| Compound | Symmetry | Functional | Theoretical band gap [eV] |
|---|---|---|---|
| NaYZn(SO4)3 | R3c | HSE | 6.63 |
| CsAuAl₂Br₈ | R-3 | HSE | 3.29 |
| CoMnCrO₄ | P4₁22 | r²SCAN+U | 2.01 |
| C28H32Cl2MnN8O2 | P-1 | HSE | 3.89 |